AsP3 (Cm) by r2SCAN+rVV10 => K/μ 1.51, speed of sound (longitudinal) 4.38 km/s, S-wave velocity VS 2.60 km/s, mean sound velocity vm 2.88 km/s, ΘD 312 K, glass limit of κ_lat 0.71 W/m-K
Cs4CdBi2 (R-3m) by r2SCAN+rVV10 shifted to the HSE06 gap => ordinary-ray index of refraction at a wavelength of 589 nm 2.80, index of refraction along c at a wavelength of 589 nm 4.88
LaNb3O12Sr3 (R3, rhombohedral) by r²SCAN => energy offset between the first and second valence bands 0.03 eV
Br6CrLiNa2 (R3, rhombohedral) by r2SCAN+U+rVV10 => volume per atom 27.0 A^3/atom
Bi2Ga2Sn (P4/mbm, tetragonal) by r2SCAN+rVV10 => closest Ga–Ga contact distance 2.68 Å, closest Ga–Bi contact distance 3.05 Å, closest Sn–Bi contact distance 3.23 Å
Cs4LiNp3O12 (I4/mmm, tetragonal) by r2SCAN+U => n(Cs 5p) per atom summed over filled states 5.9, centre of gravity of the occupied Cs 5p states with respect to the top of the valence band -6.09 eV, n(Np 6d) per atom summed over filled states 1.7, centre of gravity of the occupied Np 6d states with respect to the top of the valence band -3.19 eV, n(Np 5f) per atom summed over filled states 3.6, centre of gravity of the occupied Np 5f states with respect to the top of the valence band -1.61 eV
CuNi5 (Cmmm, orthorhombic) by r²SCAN => worst-axis ρ0λ 7.66 ×10⁻¹⁶ Ω m², transport spin polarization 59 %
GaGeTe (R-3m, rhombohedral) by r2SCAN+rVV10 => calculated logarithmic volume derivative of the minimum direct bandgap 0.11 eV, bulk modulus B 29.6 GPa
BeI4LiRb (P2_1/m, monoclinic) by r2SCAN+rVV10 => n(Rb 4p) per atom summed over filled states 6.0, centre of gravity of the occupied Rb 4p states with respect to the top of the valence band -10.49 eV, n(I 5p) per atom summed over filled states 5.4, centre of gravity of the occupied I 5p states with respect to the top of the valence band -1.66 eV
BaO6RuTi (P312, trigonal) by r²SCAN => convex hull distance ΔE_hull 62 meV/atom, atomization energy per atom 5.62 eV per atom, mass per unit volume 4.79 g cm⁻³
BiPd12Y3 (P4/mmm, tetragonal) by r²SCAN => n(Y 4d) per atom summed over filled states 2.0, centre of gravity of the occupied Y 4d states with respect to the Fermi energy -2.82 eV, n(Pd 4d) per atom summed over filled states 9.3, centre of gravity of the occupied Pd 4d states with respect to the Fermi energy -2.67 eV, n(Bi 6s) per atom summed over filled states 1.7, centre of gravity of the occupied Bi 6s states with respect to the Fermi energy -11.36 eV
AlPdRhZr (I-4m2, tetragonal) by r²SCAN => absolute value of eQV_zz/h at the aluminum nucleus 1.60 MHz, Al NQR frequency ν_NQR (highest line) 0.481 MHz
CCl3F (Pbca, orthorhombic) by r2SCAN+rVV10 => energy offset between the first and second valence bands 0.00 eV
Laves phase Bi2Rb by r2SCAN+rVV10 => intensity reflection coefficient at 450 nm 77 %, intensity reflection coefficient at 550 nm 86 %, intensity reflection coefficient at 633 nm 91 %, intensity reflection coefficient at 650 nm 91 %
Ge3Ni12W (P4/mmm, tetragonal) by r²SCAN => perceptual lightness L* 83, CIE a* 1, color parameter b* 4, C* (CIELAB color) 4
RhSn4 (Ccce, orthorhombic) by r²SCAN => closest Rh–Sn contact distance 2.75 Å
Ca2Ir4AlSi3 (P-4m2), 193Ir Mössbauer spectrum by r²SCAN => site-averaged isomer shift δIS (rel. to Ir metal) 0.85 mm/s
F8KLi2Pb (P-1, triclinic) by r²SCAN => total spin magnetization with SOC 1.00 μB per formula unit
Ca6MgGa2 (Immm) by r²SCAN => net magnetization 0.040 T, spin polarization P at the Fermi energy 74 %
AlCaLiSi2 (I-4m2, tetragonal) by r²SCAN => volume per atom 18.6 A^3/atom
CsRb2Np3O12 (R-3m) by r²SCAN => absolute value of eQV_zz/h at the rubidium nucleus 6.65 MHz, Rb NQR frequency ν_NQR (highest line) 3.32 MHz, zz component of the Np electric-field-gradient tensor in its principal axis system 115 ×10²¹ V/m², neptunium electric field gradient (EFG) asymmetry parameter 0.17
BaRhBN (P4/nmm) by r²SCAN => volume per atom 15.9 A^3/atom
BiSb3Se6 (P2_1/m, monoclinic) by r²SCAN => r2SCAN gap without SOC 0.60 eV
BiBr6HRb2 (Cm, monoclinic) by r2SCAN shifted to the HSE06 gap with spin–orbit coupling => long-wavelength index of refraction 2.00, electronic dielectric constant 4.00, real part of the complex refractive index at 589 nm 2.12, zero-frequency electronic birefringence Δn(0) 0.168, birefringence at 589 nm 0.208, Abbe number 9.9
Ag3SbCl2F6 (C2/m) by r2SCAN with spin–orbit coupling => SOC-induced valence-band spin splitting 0.00 meV, valence-band spin-splitting constant 0.00 eV Å, conduction-band spin splitting 0.00 meV, SOC-induced spin-splitting parameter α (conduction band) 0.00 eV Å
As2FeO8Sc (I-4m2, tetragonal) by r2SCAN+U => in-plane electron effective mass m*ab 25 m0, me* along c 11 m0
AsIn2O5 (P-1, triclinic) by r²SCAN => convex hull distance ΔE_hull 62 meV/atom, atomization energy per atom 4.34 eV per atom, mass per unit volume 6.01 g cm⁻³
AuCo2Pd9 (P4/mmm, tetragonal) by r²SCAN => density of states at the Fermi energy 0.92 per eV per atom
YZn11Ga (C2/m) by r²SCAN => hyperbolic spectral bandwidth Δ(ħω) 0.00 eV, avg. Im ε_inter for λ from 800 to 2500 nm 42
F6NiTi (R-3, rhombohedral) by r2SCAN+U => avg. spin mag. moment per Ni (own + induced) 2 μB
In7Sn4Sr (P-1, triclinic), 119Sn Mössbauer spectroscopy by r²SCAN => average isomer shift relative to CaSnO3 or SnO2 2.45 mm/s
BeCe2Ni3Si4 (P-4m2, tetragonal) by r²SCAN => avg. Im ε_inter for λ from 800 to 2500 nm 35